According to DFT-r2SCAN, cubic BAs (space group F-43m, #216) (uniaxial strain ⊥ (110), zero transverse strain) has an initial uniaxial-strain modulus of 333 GPa.